compound & symmetry & case & method & result \\
\hline
LiGe & P4/mmm & - & r2SCAN & energy width of the hyperbolic regime 1.34 eV; CIELAB chroma C*$_{ab}$ 16; CIE L* 93; red–green coordinate a* -3; b* 16; minimum plasma frequency over polarization directions 7.03 eV \\
FeGaRh$_{2}$O$_{6}$ & No. 59 & - & r2SCAN+U & density 6.66 g/cm^3 \\
Sr$_{5}$Zr$_{2}$Ti$_{2}$NbN$_{10}$ & No. 75 & - & r2SCAN+rVV10 & theoretical energy gap 0.0 eV \\
B$_{6}$Sb & No. 166 & start: r²SCAN & GW (G0W0 from r2SCAN) & theoretical energy gap 3.1 eV \\